Calculated properties

According to LAK ΔSCF on r²SCAN geometries, a Zn atom (with a share of the trapped electrons; neighbours O at 1.95, 1.97 and 1.99 Å; nearest metal Ga at 2.44 Å; 1.52 Å from the defect) at an O vacancy (charge 0; the missing O was bonded to 2 Ga and 1 Zn; nearest metals Zn at 1.5 Å, Ga at 1.5 Å, Ga at 2.6 Å, In at 3.3 Å and In at 3.8 Å) in amorphous InGaZnO4 of low density (5.24 g/cm³) (remark: not checked against measurements; a learned potential made the glass; includes a lasting rearrangement of the glass) has a Zn 2p BE shift vs. mean Zn BE of the defect-free film of -0.55 eV.